DFT results

wurtzite AlN (P63mc), Ge on Al's site next to Zn on Al's site, charge -1, spin 1/2, about C1 symmetry, nucleus: Al with 4 N at 1.89 to 1.90 Å, 5.22 Å from the atom with the most spin by hybrid DFT (HSE06) (remark: this charge is never the stable one; the isotropic part lacks core polarization) → ²⁷Al isotropic hyperfine coupling constant 13.7 MHz, ²⁷Al dipolar hyperfine coupling b (A∥ = a_iso + 2b) 0.45 MHz
monoclinic HfO2 (#14), nitrogen–tantalum defect pair (N_O–Ta_Hf), O site with 3 Hf ligands, mean bond length 2.08 Å, net spin moment 1 μB when the charge is +3 and 0 μB when it is +2, metastable geometry at charge +2 by r2SCAN + one-dimensional multiphonon theory with HSE06 coupling (remark: one charge is never the lowest (negative U); the pair isn't bound at some charges; the host also self-traps holes; the repulsion is overstated; such values missed their lab check badly, and real capture can be far faster) → direct NMP hole capture cross section, 300 K, charge state +2 6.9e-20 cm²
amorphous Ti60C15N25, melt-quenched by DFT (PBEsol) (remark: some light atoms bonded to each other; not fully relaxed; a learned potential made the glass) → typical nearest C–C distance 3.06 Å, C-to-closest-N separation (typ.) 2.83 Å, C-to-closest-Ti separation (typ.) 2.07 Å, typical nearest N–N distance 2.80 Å, N-to-closest-Ti separation (typ.) 1.98 Å, typical nearest Ti–Ti distance 2.69 Å
amorphous InGaZnO4 surface carrying 6.9 × 10¹⁴ OH/cm², band of the O-H stretch of hydrogen-bonded OH bonded to Ga and In (one mode per cell) at the reacting site before the step O-H* + O-AlCl2* → (O)2AlCl* + HCl (earlier: AlCl3 monomer binds at O-H and loses Cl as HCl), supercell cross-section 1.2 nm² by DFT (PBEsol) (remark: such values missed their lab check in r2SCAN+rVV10; one small patch, and a learned potential made the glass; other bonds also changed, which the equation doesn't show) → harmonic vibrational frequency 3121 1/cm
clean monoclinic ZrO2 (-111) surface, reaction N2H4 → NHNH2* + H* (dissociative adsorption), slab area 1.33 nm² per cell by r2SCAN+rVV10 → vacuum-referenced highest occupied level of the unreacted slab -6.88 eV, E_LUMO − E_vac of the slab before reaction -2.72 eV, change in the slab's outward dipole per supercell on going from the initial surface to the saddle point 0.47 e Å
OH adsorbed on Rh(111) precovered with 1.9 (Cp) per nm², 1.57 nm² cell by rev-vdW-DF2 → minimum adsorbate–surface O–Rh distance 2.14 Å, oxygen–hydrogen bond length in the adsorbate 0.98 Å
(101) face of α-cristobalite (SiO2) bearing 4.9 single silanols (≡Si–OH) per square nanometre, reaction O-InMe2* + N2O → O-InMe(OMe)* + N2 (oxidant's insertion; following O-H* + InMe3 → O-InMe2* + CH4; the grafted In is bonded to one O and one OH of the surface), slab area 1.63 nm² per cell by r2SCAN+rVV10 → saddle-point distance R(In···O) of the bond formed in the reaction 2.19 Å, saddle-point distance R(C···O) of the bond formed in the reaction 2.28 Å, TS bond length of the scissile In-C bond 2.33 Å, TS bond length of the scissile O-N bond 1.56 Å, saddle-point imaginary-mode frequency (lower bound) 715 1/cm
monoclinic Ga2O3, beryllium–hydrogen defect pair (Be_Ga–H_i), charge +1, spin 1/2, on the Ga site with 4 O at a mean 1.84 Å, about C1 symmetry, nucleus: O with 1 Be at 1.73 Å and 2 Ga at 1.93 to 2.11 Å, with the most spin by hybrid DFT (HSE06) → isotropic hyperfine interaction with the oxygen-17 nucleus -67.8 MHz, ¹⁷O dipolar hyperfine coupling T (A∥ = a_iso + 2T) -114 MHz, e²qQ/h for ¹⁷O -9.93 MHz, EFG asymmetry parameter η 0.24, Voronoi spin population of the atom 0.734 electrons, Ns↑ − Ns↓ in the atom's PAW sphere 0.014 electrons